First-principles data

HISS gives a hafnium-on-yttrium substitution (Hf_Y) in cubic yttrium oxide [Ia-3, no. 206] (6-fold O-coordinated Y site, mean distance 2.28 Å, total magnetic moment 1 μB for q = 0 and 0 μB for q = -1, metastable configuration for q = 0) (remark: this method missed its lab check) an acceptor ionization energy (0/-) of 6.07 eV and a (0/-) defect level below the bottom of the conduction band of 0.35 eV.
r2SCAN predicts that a cobalt-on-magnesium substitution (Co_Mg) in magnesium oxide (M_tot = 3 μ_B at q = 0, M_tot = 2 μ_B at q = -1) (remark: this method missed its lab check) has an acceptor ionization energy (0/-) of 4.08 eV and a (0/-) defect level below the bottom of the conduction band of 1.61 eV.
r²SCAN with HSE06 band edges predicts that a platinum-on-boron substitution (Pt_B) in c-boron nitride (remark: spin-orbit coupling matters here, and is left out; less sure for a partly filled d or f shell; the host's gap may be too narrow) has a (+/0) defect level above the top of the valence band of 1.97 eV, a donor ionization energy (+/0) of 3.82 eV, an acceptor ionization energy (0/-) of 3.80 eV, a (0/-) defect level below the bottom of the conduction band of 1.99 eV, a (-/2-) defect level above the top of the valence band of 4.92 eV and a (-/2-) defect level below the bottom of the conduction band of 0.87 eV.
HSE06 predicts that a ruthenium-on-titanium substitution (Ru_Ti) in rhombohedral barium titanate [R3m, no. 160] (remark: less sure for a partly filled d or f shell; the host's gap is unsure) has a (3+/2+) defect level above the top of the valence band of 0.35 eV, a (3+/2+) defect level below the bottom of the conduction band of 3.81 eV, a (2+/+) defect level above the top of the valence band of 0.63 eV, a (2+/+) defect level below the bottom of the conduction band of 3.53 eV, a (+/0) defect level above the top of the valence band of 2.04 eV and a donor ionization energy (+/0) of 2.12 eV.
HSE06 predicts that the tin–vacancy complex (Sn_In–V_In) in CuAu-I ordered InGaAs2 [P-4m2, no. 115] (ordered alloy, ground-state structure in each charge state) (remark: not checked against measurements) has a (-/2-) defect level above the top of the valence band of 0.45 eV, a d(E_T − E_V)/dp, -1/-2 level of 5 meV/GPa and a rate of change with pressure of E_C − E_T for the (-1/-2) level of 98 meV/GPa.
HSE06 + a hydrogenic model with r²SCAN's band mass gives Sc on Sr's site in cubic SrTiO3 [Pm-3m] (remark: less sure for a partly filled d or f shell; the host's gap is unsure; this method missed its lab check) a (+/0) defect level above the top of the valence band of 3.33 eV and a donor ionization energy (+/0) of 0.00 eV.
HSE06 predicts that the fluorine–germanium complex (F_N–Ge_Ga) in gallium nitride (M_tot = 0 μ_B at q = +3, M_tot = 1 μ_B at q = +2) (remark: one charge is never the lowest (negative U); the pair isn't bound at some charges) has a (3+/2+) defect level above the top of the valence band of 1.53 eV and a (3+/2+) defect level below the bottom of the conduction band of 1.68 eV.
HSE06 predicts that Sb substituting for Bi in free-standing monolayer BiOCl (remark: such values missed their lab check) has a (2+/0) defect level above the top of the valence band of 1.12 eV, a (2+/0) defect level below the bottom of the conduction band of 2.65 eV and a Fermi-level position of the +2/0 charge-state transition, with the vacuum level as zero of -7.06 eV.
HSE06 predicts that Er on Hf's site in HfSiO4 [I41/amd] (remark: a lower state may be missing; the host's gap may be too narrow; not checked against measurements; 4f levels left out) has a (+/-) defect level above the top of the valence band of 0.38 eV and a (+/-) defect level below the bottom of the conduction band of 6.87 eV.
r²SCAN+rVV10 on r²SCAN geometries gives an extra Ni atom in amorphous La2O3 (mean over cells' lowest sites) (remark: not checked against measurements; a learned potential made the glass; charge or spin leaves the guest in some cells) a (+/0) defect level above the top of the valence band of 2.46 eV.
r²SCAN+rVV10 predicts that Co_Zr in free-standing monolayer 1T-ZrS2 (remark: such values missed their lab check) has an acceptor ionization energy (0/-) of 0.47 eV, a (0/-) defect level below the bottom of the conduction band of 1.06 eV, a Fermi-level position of the 0/-1 charge-state transition, with the vacuum level as zero of -6.33 eV, a (-/2-) defect level above the top of the valence band of 1.50 eV, a (-/2-) defect level below the bottom of the conduction band of 0.04 eV and a Fermi-level position of the -1/-2 charge-state transition, with the vacuum level as zero of -5.30 eV.
r2SCAN predicts that As on Ga's site next to Cu on Ga's site in zinc-blende GaAs [F-43m] (in its lowest form at each charge) (remark: one charge would lose its carrier to a band) has a (+/0) defect level above the top of the valence band of -0.01 eV, a d(E_T − E_V)/dp, +1/0 level of -5 meV/GPa and a rate of change with pressure of E_C − E_T for the (+1/0) level of 115 meV/GPa.
DD-r²SCAN predicts that P on Si's site in Si2N2O [Cmc21] (net spin 1 μB at charge 0 and 0 μB at charge -1) (remark: one charge is never the lowest (negative U); it has rearranged away from the named sites) has an acceptor ionization energy (0/-) of 4.85 eV and a (0/-) defect level below the bottom of the conduction band of 3.20 eV.
r²SCAN+rVV10 with HSE06 band edges gives a nickel-on-cadmium substitution (Ni_Cd) in Mg3CdTe4 [P-43m, no. 215] (ordered phase of the alloy) (remark: spin-orbit coupling matters here, and is left out; less sure for a partly filled d or f shell; the host's gap may be too narrow; this method missed its lab check) a (+/0) defect level above the top of the valence band of 0.32 eV, a donor ionization energy (+/0) of 2.43 eV, an acceptor ionization energy (0/-) of 1.83 eV and a (0/-) defect level below the bottom of the conduction band of 0.92 eV.
HISS predicts that a sodium-on-calcium substitution (Na_Ca) in calcium fluoride [Fm-3m, no. 225] (M_tot = 2 μ_B at q = +1, M_tot = 1 μ_B at q = 0) (remark: this method missed its lab check) has a (+/0) defect level above the top of the valence band of 1.20 eV and a donor ionization energy (+/0) of 9.40 eV.
r²SCAN+rVV10 gives NH3 on S's site in free-standing monolayer 2H-WS2 (remark: such values missed their lab check) a (2+/+) defect level above the top of the valence band of -0.62 eV, a (2+/+) defect level below the bottom of the conduction band of 2.59 eV and a Fermi-level position of the +2/+1 charge-state transition, with the vacuum level as zero of -6.57 eV.
HSE06 gives the lutetium–lithium complex (Lu_Hf–Li_i) in baddeleyite-type hafnium oxide (lowest-energy configuration for each charge state) (remark: not checked against measurements) a (+/0) defect level above the top of the valence band of 0.28 eV, a d(E_T − E_V)/dp, +1/0 level of -9 meV/GPa and a rate of change with pressure of E_C − E_T for the (+1/0) level of 10 meV/GPa.
HSE06 gives a copper-on-titanium substitution (Cu_Ti) in anatase titanium dioxide (M_tot = 5 μ_B at q = +2, M_tot = 4 μ_B at q = +1) (remark: the same atoms are lower as another defect; the host itself traps this carrier about as well) a (2+/+) defect level above the top of the valence band of 0.71 eV and a (2+/+) defect level below the bottom of the conduction band of 2.97 eV.
DD-r²SCAN predicts that the zinc–carbon complex (Zn_Si–C_i) in silicon (total magnetization (μB): 0 for q = 0, 1 for q = -1, metastable minimum for q = 0) (remark: the same atoms are lower as another defect) has an acceptor ionization energy (0/-) of 0.51 eV and a (0/-) defect level below the bottom of the conduction band of 0.64 eV.
PBEsol on r²SCAN geometries gives densified glassy SiO2 with a single Mo interstitial (average of the lowest-energy sites of the cells) (remark: not checked against measurements; the glass is a bond-switching model) a (3+/2+) defect level above the top of the valence band of 1.25 eV.
DD-RSH-CAM predicts that Ba on Mg's site in rutile MgF2 [P42/mnm] (remark: the host's gap may be too wide) has a (+/0) defect level above the top of the valence band of 3.30 eV and a donor ionization energy (+/0) of 10.92 eV.
r2SCAN predicts that Bi on Sn's site in rutile SnO2 [P42/mnm] (in its lowest form at each charge) (remark: not checked against measurements) has an acceptor ionization energy (0/-) of 1.72 eV, a d(E_T − E_V)/dp, 0/-1 level of 39 meV/GPa and a rate of change with pressure of E_C − E_T for the (0/-1) level of 15 meV/GPa.
dielectric-dependent range-separated hybrid r²SCAN gives OH on Se's site in free-standing monolayer WSe2 (2H) under 2% biaxial compression (remark: such values missed their lab check) a (+/0) defect level above the top of the valence band of 1.65 eV, a donor ionization energy (+/0) of 1.02 eV, a Fermi-level position of the +1/0 charge-state transition, with the vacuum level as zero of -4.05 eV, an acceptor ionization energy (0/-) of 2.19 eV, a (0/-) defect level below the bottom of the conduction band of 0.48 eV and a Fermi-level position of the 0/-1 charge-state transition, with the vacuum level as zero of -3.51 eV.
HSE06 predicts that a nitrogen-on-sulfur substitution (N_S) in Zn4SeS3 [P-43m, no. 215] (ordered phase of the alloy) (remark: not converged with the cell's size; a charge may not be stable; the host's gap may be too narrow; not checked against measurements) has a (+/0) defect level above the top of the valence band of 0.03 eV and a donor ionization energy (+/0) of 3.00 eV.